As measured, WC (P-6m2) has a Debye temperature of 493 K (hexagonal, calorimetric, computed per mole of metal atoms, not per mole of all atoms, low-temperature specific heat). Within r²SCAN, hexagonal WC is found to have a maximum phonon frequency of 756 1/cm, an average phonon wavenumber of 425 1/cm, a Debye temperature θ_D from the average phonon frequency of 814 K, a largest phonon band gap of 248 1/cm, an energy of zero-point lattice vibrations of 79.0 meV atom⁻¹ and a c_V(298 K) of 0.177 J/g·K.